crystal & system & method & remark & result \\
\hline
O vacancy with added H near the amorphous Al$_{2}$O$_{3}$/amorphous InGaZnO$_{4}$ interface & z = 0.7 Å into amorphous InGaZnO$_{4}$, with z = 0 at interface 2 & r2SCAN & one site in one model; a lower structure may be missing; the passivant doesn't stay bonded at the defect; an unsure charge correction; not checked against measurements & detachment energy of hydrogen as a free atom when the Fermi level lies at the valence band edge of amorphous InGaZnO$_{4}$ 4.75 eV; dissociation energy for release of a free H atom, E$_{F}$ at midgap of a-InGaZnO$_{4}$ 3.99 eV; hydrogen binding energy (positive when bound, relative to the free atom) for E$_{F}$ at the bottom of the conduction band of amorphous InGaZnO$_{4}$ 3.24 eV \\
an O dangling bond (backed by two Hf) with added H near the interface of amorphous HfO2 on monolayer WS2 & 1.2 Å into the amorphous HfO2 from interface 1 & HISS & one site in one model; a lower structure may be missing; not checked against measurements & dissociation energy for release of a free H atom, defect charge q = 0 in both initial and final states 5.11 eV; binding energy (positive if bound) relative to a free H atom (Fermi level at the VBM of monolayer WS2) 5.11 eV; binding energy (positive if bound) relative to a free H atom (Fermi level at mid-gap of monolayer WS2) 4.19 eV; binding energy (positive if bound) relative to a free H atom (Fermi level at the CBM of monolayer WS2) 3.11 eV \\
O vacancy with added H near the amorphous HfO$_{2}$/amorphous InGa$_{3}$Zn$_{2}$O$_{8}$ interface & z = 2.5 Å into amorphous InGa$_{3}$Zn$_{2}$O$_{8}$, with z = 0 at interface 1 & r2SCAN & one site in one model; includes a wider rearrangement of the stack; a lower structure may be missing; the passivant doesn't stay bonded at the defect; not checked against measurements & detachment energy of hydrogen as a free atom when the Fermi level lies at the valence band edge of amorphous InGa$_{3}$Zn$_{2}$O$_{8}$ 5.05 eV; dissociation energy for release of a free H atom, E$_{F}$ at midgap of a-InGa$_{3}$Zn$_{2}$O$_{8}$ 4.20 eV; hydrogen binding energy (positive when bound, relative to the free atom) for E$_{F}$ at the bottom of the conduction band of amorphous InGa$_{3}$Zn$_{2}$O$_{8}$ 3.34 eV \\
Si vacancy with added H near the interface of SiO2 on the polar faces of 4H-SiC & in the 4H-SiC, 3.2 Å away from interface 1 with SiO$_{2}$, Si face (0001) & HSE06 & one site in one model; the defect moves or rebonds away from this site; not checked against measurements & dissociation energy for release of a free H atom, defect charge q = +2 in both initial and final states 2.23 eV; dissociation energy for release of a free H atom, defect charge q = +1 in both initial and final states 3.44 eV; binding energy relative to an isolated H atom with the Fermi level at midgap of 4H-SiC (positive = bound) 3.63 eV \\
Sn substituting for Ga together with added H near the amorphous SiO$_{2}$/amorphous InGaZnO$_{4}$ interface (structural model 2) & z = 2.5 Å into amorphous InGaZnO$_{4}$, with z = 0 at interface 1 & HSE06 & one site in one model; includes a wider rearrangement of the stack; not checked against measurements & detachment energy of hydrogen as a free atom when the Fermi level lies at the valence band edge of amorphous InGaZnO$_{4}$ 4.93 eV; dissociation energy for release of a free H atom, E$_{F}$ at midgap of a-InGaZnO$_{4}$ 3.62 eV; hydrogen binding energy (positive when bound, relative to the free atom) for E$_{F}$ at the bottom of the conduction band of amorphous InGaZnO$_{4}$ 2.31 eV \\
defect complex of Si_Ga and H near the interface of amorphous HfO$_{2}$ on amorphous InGaZnO$_{4}$ & z = 2.8 Å into amorphous InGaZnO$_{4}$, with z = 0 at interface 1 & r2SCAN & one site in one model; includes a wider rearrangement of the stack; not checked against measurements & detachment energy of hydrogen as a free atom when the Fermi level lies at the valence band edge of amorphous InGaZnO$_{4}$ 4.52 eV; dissociation energy for release of a free H atom, E$_{F}$ at midgap of a-InGaZnO$_{4}$ 3.77 eV; hydrogen binding energy (positive when bound, relative to the free atom) for E$_{F}$ at the bottom of the conduction band of amorphous InGaZnO$_{4}$ 3.01 eV \\
an N dangling bond (backed by two Si) with added H near the interface of Si2N2O on Si(001) & 4.6 Å into the amorphous Si2N2O from interface 1 & HSE06 & one site in one model; a lower structure may be missing; not checked against measurements & dissociation energy for release of a free H atom, defect charge q = 0 in both initial and final states 4.65 eV; E$_{bind}$ (isolated H atom reference, E$_{F}$ = E$_{VBM}$(Si), > 0 if bound) 4.36 eV; binding energy relative to an isolated H atom with the Fermi level at Si midgap (positive = bound) 3.79 eV; H detachment energy to a free atom (electron chemical potential at the Si conduction band bottom, positive if bound) 3.23 eV \\
nitrogen dangling bond (two silicon neighbors) with added hydrogen close to the interface between Si$_{3}$N$_{4}$ and (001) silicon & z = 0.4 Å into amorphous Si$_{3}$N$_{4}$, with z = 0 at interface 1 & r2SCAN & one site in one model; the defect moves or rebonds away from this site; a lower structure may be missing; not checked against measurements & dissociation energy for release of a free H atom, defect charge q = 0 in both initial and final states 3.26 eV; E$_{bind}$ (isolated H atom reference, E$_{F}$ = E$_{VBM}$(Si), > 0 if bound) 3.26 eV; binding energy relative to an isolated H atom with the Fermi level at Si midgap (positive = bound) 3.22 eV; H detachment energy to a free atom (electron chemical potential at the Si conduction band bottom, positive if bound) 2.84 eV \\
an O vacancy with added H near the interface of amorphous Al2O3 on amorphous InGaZn4O7 & 0.2 Å into the amorphous InGaZn4O7 from interface 2 & HSE06 & one site in one model; a lower structure may be missing; the passivant doesn't stay bonded at the defect; includes a wider rearrangement of the stack; not checked against measurements & detachment energy of hydrogen as a free atom when the Fermi level lies at the valence band edge of amorphous InGaZn$_{4}$O$_{7}$ 5.65 eV; dissociation energy for release of a free H atom, E$_{F}$ at midgap of a-InGaZn$_{4}$O$_{7}$ 4.42 eV \\
a Si dangling bond (backed by three O) with added H near the interface of SiO2 on Si(001) (model 2) & 2.6 Å into the amorphous SiO2 from interface 1 & HSE06 & one site in one model; its depth differs with its charge; a lower structure may be missing; this method missed its lab check & E$_{bind}$ (isolated H atom reference, E$_{F}$ = E$_{VBM}$(Si), > 0 if bound) 4.24 eV \\
Al on In's site with added H near the interface of amorphous HfO2 on amorphous In3GaZn2O8 & 1.5 Å into the amorphous In3GaZn2O8 from interface 1 & HISS & one site in one model; not checked against measurements & dissociation energy for release of a free H atom, defect charge q = 0 in both initial and final states -0.36 eV \\
defect complex of W_In and H near the interface of amorphous Al$_{2}$O$_{3}$ on amorphous In$_{3}$GaZn$_{2}$O$_{8}$ & z = 2.5 Å into amorphous In$_{3}$GaZn$_{2}$O$_{8}$, with z = 0 at interface 1 & HISS & one site in one model; includes a wider rearrangement of the stack; its depth differs with its charge; not checked against measurements & detachment energy of hydrogen as a free atom when the Fermi level lies at the valence band edge of amorphous In$_{3}$GaZn$_{2}$O$_{8}$ 6.44 eV; dissociation energy for release of a free H atom, E$_{F}$ at midgap of a-In$_{3}$GaZn$_{2}$O$_{8}$ 4.85 eV; hydrogen binding energy (positive when bound, relative to the free atom) for E$_{F}$ at the bottom of the conduction band of amorphous In$_{3}$GaZn$_{2}$O$_{8}$ 2.94 eV \\
near-interfacial (V_O + H) defect in the a-Al$_{2}$O$_{3}$/bixbyite In$_{2}$O$_{3}$(001) heterostructure & at a depth of 0.0 Å from interface 1 in bixbyite In$_{2}$O$_{3}$ & HSE06 & one site in one model; not checked against measurements & dissociation energy for release of a free H atom, defect charge q = +1 in both initial and final states 3.53 eV; E$_{bind}$(H) (isolated-atom reference, exothermic positive, E$_{F}$ = E$_{CBM}$ of bixbyite In$_{2}$O$_{3}$) 2.88 eV \\
Si4O5N2 on Si(001) & Si dangling bond (backed by three Si, a model of the Pb1 centre) with added H near the interface, 1.1 Å into the Si from interface 2 & r2SCAN & one site in one model; a lower structure may be missing; the same calculation in HSE06 missed its lab check & dissociation energy for release of a free H atom, defect charge q = 0 in both initial and final states 3.35 eV; E$_{bind}$ (isolated H atom reference, E$_{F}$ = E$_{VBM}$(Si), > 0 if bound) 3.35 eV; binding energy relative to an isolated H atom with the Fermi level at Si midgap (positive = bound) 3.35 eV; H detachment energy to a free atom (electron chemical potential at the Si conduction band bottom, positive if bound) 3.35 eV \\
As dangling bond (back-bonded to two Ga and one In) with added H near the Al$_{2}$O$_{3}$/In$_{0.5}$Ga$_{0.5}$As(110) interface & 1.0 Å deep in In$_{0.5}$Ga$_{0.5}$As from interface 2, the bottom (110) face of In$_{0.5}$Ga$_{0.5}$As in contact with Al$_{2}$O$_{3}$ & HISS & one site in one model; a lower structure may be missing; not checked against measurements & dissociation energy for release of a free H atom, defect charge q = 0 in both initial and final states 2.54 eV; dissociation energy for release of a free H atom, defect charge q = -1 in both initial and final states 0.98 eV; energy cost of removing the bound H as a free atom with the Fermi energy at the valence band edge E$_{v}$ of In$_{0.5}$Ga$_{0.5}$As 2.54 eV; BE w.r.t. free H atom (positive = bound, midgap E$_{F}$ in In$_{0.5}$Ga$_{0.5}$As) 2.13 eV; E$_{bind}$(H) (isolated-atom reference, exothermic positive, E$_{F}$ = E$_{CBM}$ of In$_{0.5}$Ga$_{0.5}$As) 1.71 eV \\
As dangling bond (backed by three Ga) with added H near the interface of HfO2 on GaAs(110) & 0.9 Å deep in GaAs, from interface 1 at its top (110) face bordering HfO$_{2}$ & HISS & one site in one model; a lower structure may be missing; not checked against measurements & energy cost of removing the bound H as a free atom with the Fermi energy at the valence band edge E$_{v}$ of GaAs 2.59 eV; BE w.r.t. free H atom (positive = bound, midgap E$_{F}$ in GaAs) 1.78 eV; E$_{bind}$(H) (isolated-atom reference, exothermic positive, E$_{F}$ = E$_{CBM}$ of GaAs) 0.97 eV \\
an O vacancy with added H near the interface of amorphous Al2O3 on amorphous SiO2 & 0.6 Å into the amorphous Al2O3 from interface 1 & HSE06 & one site in one model; a lower structure may be missing; the passivant doesn't stay bonded at the defect; its depth differs with its charge; not checked against measurements & dissociation energy for release of a free H atom, defect charge q = +2 in both initial and final states 0.63 eV \\
a Si dangling bond (backed by three C) with added H near the interface of Al2O3 on 4H-SiC(0001) & 0.9 Å into the 4H-SiC from interface 1, the Si face, (0001), of 4H-SiC against Al2O3 & HSE06 & one site in one model; a lower structure may be missing; this method missed its lab check & dissociation energy for release of a free H atom, defect charge q = 0 in both initial and final states 3.74 eV; H binding energy E$_{B}$ w.r.t. the free atom in the p-type limit (E$_{F}$ at the VBM of 4H-SiC, positive means bound) 2.08 eV; binding energy relative to an isolated H atom with the Fermi level at midgap of 4H-SiC (positive = bound) 3.65 eV; BE w.r.t. free H atom (positive = bound, E$_{F}$ at 4H-SiC CB edge) 3.12 eV \\
defect complex of Mg_Ga and H near the interface of amorphous Al$_{2}$O$_{3}$ on amorphous InGa$_{3}$Zn$_{2}$O$_{8}$ & z = 2.3 Å into amorphous InGa$_{3}$Zn$_{2}$O$_{8}$, with z = 0 at interface 1 & HISS & one site in one model; not checked against measurements & dissociation energy for release of a free H atom, defect charge q = 0 in both initial and final states 5.11 eV; detachment energy of hydrogen as a free atom when the Fermi level lies at the valence band edge of amorphous InGa$_{3}$Zn$_{2}$O$_{8}$ 5.11 eV; dissociation energy for release of a free H atom, E$_{F}$ at midgap of a-InGa$_{3}$Zn$_{2}$O$_{8}$ 4.74 eV; hydrogen binding energy (positive when bound, relative to the free atom) for E$_{F}$ at the bottom of the conduction band of amorphous InGa$_{3}$Zn$_{2}$O$_{8}$ 2.84 eV \\
N on Si's site with added H near the interface of pseudomorphic Si0.75Ge0.25 on Si(001) & 3.7 Å into the Si from interface 1 & r2SCAN & one site in one model; not checked against measurements & dissociation energy for release of a free H atom, defect charge q = 0 in both initial and final states 2.93 eV; energy cost of removing the bound H as a free atom with the Fermi energy at the valence band edge E$_{v}$ of Si$_{0.75}$Ge$_{0.25}$ 2.93 eV; BE w.r.t. free H atom (positive = bound, midgap E$_{F}$ in Si$_{0.75}$Ge$_{0.25}$) 2.93 eV; E$_{bind}$(H) (isolated-atom reference, exothermic positive, E$_{F}$ = E$_{CBM}$ of Si$_{0.75}$Ge$_{0.25}$) 2.77 eV \\
Si dangling bond (backed by two Si and one O) with added H near the interface of La-doped HfO2/SiO2 on Si(001) & 0.5 Å into the silicon from its upper (001) interface with SiO$_{2}$ (interface 1) & r2SCAN & one site in one model; a lower structure may be missing; the same calculation in HSE06 missed its lab check & dissociation energy for release of a free H atom, defect charge q = 0 in both initial and final states 3.66 eV; E$_{bind}$ (isolated H atom reference, E$_{F}$ = E$_{VBM}$(Si), > 0 if bound) 3.66 eV; binding energy relative to an isolated H atom with the Fermi level at Si midgap (positive = bound) 3.66 eV; H detachment energy to a free atom (electron chemical potential at the Si conduction band bottom, positive if bound) 3.66 eV \\
O vacancy with added H near the amorphous HfO$_{2}$/amorphous InGaZn$_{4}$O$_{7}$ interface & z = 6.7 Å into amorphous InGaZn$_{4}$O$_{7}$, with z = 0 at interface 1 & HSE06 & one site in one model; not checked against measurements & dissociation energy for release of a free H atom, defect charge q = +1 in both initial and final states 3.54 eV \\
threefold-coordinated Si defect (bonded to three Si) to which H is added, near the interface of Al$_{2}$O$_{3}$ on (001)-oriented Si & 0.9 Å into the silicon from its upper (001) interface with Al$_{2}$O$_{3}$ (interface 1) & HSE06 & one site in one model; a lower structure may be missing; this method missed its lab check & dissociation energy for release of a free H atom, defect charge q = 0 in both initial and final states 3.15 eV; E$_{bind}$ (isolated H atom reference, E$_{F}$ = E$_{VBM}$(Si), > 0 if bound) 3.10 eV; binding energy relative to an isolated H atom with the Fermi level at Si midgap (positive = bound) 3.15 eV; H detachment energy to a free atom (electron chemical potential at the Si conduction band bottom, positive if bound) 2.62 eV \\